Simulation summary

- amorphous InGaZnO₄ generated with a cooling rate of 270 K/ps, O atom (bonded to 3 Ga; 2.75 Å from the defect) at interstitial H (charge +1; as a hydroxyl; nearest metals Zn at 2.6 Å, In at 2.6 Å, In at 2.7 Å, Ga at 3.4 Å and Ga at 3.4 Å): r2SCAN meta-GGA (remark: not checked against measurements; a learned potential made the glass; without the cell's charged background, about 0.2 eV higher per unit of positive charge; with the core hole its sign may differ) initial-state O 1s binding-energy shift (relative to its element's mean in the defect-free film) -0.34 eV, initial-state O 1s binding-energy shift (relative to the same atom without the defect) 0.08 eV
- amorphous-phase In₂O₃, O atom (of a hydroxyl; neighbours In at 2.23 Å (which has 6 O), In at 2.28 Å (6 O), In at 2.29 Å (6 O); H at 0.986 Å; 0.99 Å from the defect) at interstitial H (charge +1; as a hydroxyl; nearest metals In at 2.9 Å, In at 2.9 Å, In at 2.9 Å, In at 3.1 Å and In at 3.1 Å): r2SCAN meta-GGA (remark: not checked against measurements; a learned potential made the glass; without the cell's charged background, about 0.2 eV higher per unit of positive charge; with the core hole its sign may differ) initial-state O 1s binding-energy shift (relative to its element's mean in the defect-free film) 1.18 eV, initial-state O 1s binding-energy shift (relative to the same atom without the defect) 1.38 eV
- amorphous In-Ga-O with In:Ga = 3:1, O atom (bonded to 3 In; 2.71 Å from the defect) at an O vacancy (charge 0; the missing O was bonded to 4 In; nearest metals In at 1.9 Å, In at 2.1 Å, In at 2.3 Å, In at 3.0 Å and Ga at 3.2 Å): r2SCAN meta-GGA (remark: not checked against measurements; a learned potential made the glass; it may ionize in a larger cell; with the core hole its sign may differ) initial-state O 1s binding-energy shift (relative to its element's mean in the defect-free film) -0.33 eV, initial-state O 1s binding-energy shift (relative to the same atom without the defect) 0.15 eV
- amorphous indium gallium zinc oxide with an atomic ratio of In:Ga:Zn = 1:3:6, O atom (bonded to 4 Zn; 3.02 Å from the defect) at interstitial H (charge -1; as a hydroxyl; nearest metals Zn at 2.5 Å, Zn at 2.6 Å, In at 2.7 Å, Ga at 3.0 Å and Zn at 3.0 Å): r2SCAN meta-GGA (remark: not checked against measurements; a learned potential made the glass; it may ionize in a larger cell; metals trap two of the electrons, and in HSE06 such forms are almost never as stable as charge +1; includes a lasting rearrangement of the glass; without the cell's charged background, about 0.2 eV higher per unit of positive charge; with the core hole its sign may differ) initial-state O 1s binding-energy shift (relative to its element's mean in the defect-free film) -0.24 eV, initial-state O 1s binding-energy shift (relative to the same atom without the defect) 0.02 eV